{"compound": "HfLa2BaO6", "space_group": "R3", "system": "lattice parameters set to SrLa2HfO6 values", "method": "DFT (PBEsol)", "remark": "without LO-TO splitting", "top zone-centre optical mode [cm⁻¹]": 637}
{"compound": "MoWO4", "space_group": "P-421m", "method": "DFT (r2SCAN)", "atomic volume [Å^3/atom]": 11.1}
{"compound": "Eu3MgSe2Te2", "space_group": "R3m", "method": "DFT (PBEsol)", "density [g/cc]": 6.631, "mean nearest-neighbour (NN) spacing [Å]": 2.978, "lattice constant a [Å]": 4.285, "cell length c [Å]": 42.21, "average distance from the Eu site to its 6 nearest neighbors [Å]": 3.083}
{"compound": "ZnMg3STe3", "space_group": "R3m", "method": "mBEEF", "CBM effective mass [m_e]": 0.24}
{"compound": "NaAg2InCl6", "space_group": "R3", "method": "vdW-DF3-opt2", "formation enthalpy [eV atom⁻¹]": -1.13}
{"compound": "CrMn2Ru", "space_group": "Fm-3m", "method": "DFT (PBEsol)", "remark": "doubtful", "lowest zone-center optical phonon frequency (negative if imaginary) [cm⁻¹]": 176.8}
{"compound": "Bi4Se4IBr3", "space_group": "Cm", "method": "rVV10", "CBM effective mass [m_e]": 0.22}
{"compound": "Au2Ti", "space_group": "I4/mmm", "method": "SCAN+rVV10", "magnetization M [μ_B/atom]": 0.12}
{"compound": "NiYGe", "space_group": "P4/nmm", "method": "DFT (r2SCAN)", "formation enthalpy [eV atom⁻¹]": -0.78}
{"compound": "Al4InRhY", "space_group": "P4/mmm", "method": "DFT (PBEsol)", "formation enthalpy [eV atom⁻¹]": -0.61}
{"compound": "Be3Fe", "space_group": "P4/mmm", "system": "[110] axis strained uniaxially by -1.6%", "method": "hybrid DFT (HSE06)", "remark": "not the ground state; doubtful: it relaxed to a cell whose proportions differ from the given one's by over 8%", "atomic volume [Å^3/atom]": 8.7}
{"compound": "FeAuBi3", "space_group": "P21/m", "method": "DFT (PBEsol)", "transverse sound velocity v_t of the polycrystalline aggregate [km s⁻¹]": 1.321, "elastic Debye temperature θ_D [K]": 153.0}
{"compound": "TlSrO6I", "space_group": "P312", "method": "r2SCAN+D3(BJ)-ATM", "remark": "without LO-TO splitting", "top zone-centre optical mode [cm⁻¹]": 697}
{"compound": "Rh2BaP2", "space_group": "I4/mmm", "method": "PET-OMAD-S (machine-learned potential)", "remark": "without LO-TO splitting", "top zone-centre optical mode [cm⁻¹]": 363}
{"compound": "LaHfNbO6", "space_group": "P-31c", "method": "DFT (LDA)", "remark": "doubtful: it includes the strain energy of another functional's geometry", "formation enthalpy [eV atom⁻¹]": -3.57}
{"compound": "SnInZn6", "space_group": "P-6m2", "method": "v2-sregTM", "remark": "doubtful", "DOS within ~0.2 eV of E_F [states/eV per atom]": 0.346}